Simulation summary

According to HSE06 on r²SCAN geometries, Sb-doped In2O3 (Ia-3, 6.25% of In sites substituted, 1.9×10²¹ cm⁻³) (neutral dopants periodically arranged on sites with 6-fold oxygen coordination, undoped lattice constants from r2SCAN, SOC omitted) (remark: not checked against measurements) has a theoretical mean energy of the Sb s level in the gap (above the valence band edge) of 2.43 eV, a theoretical bottom of the Sb s level in the gap (above the valence band edge) of 2.37 eV, a theoretical top of the Sb s level in the gap (above the valence band edge) of 2.59 eV, a filling of the Sb s level in the gap of 100 % and a share on Sb of the Sb s level in the gap of 31 %.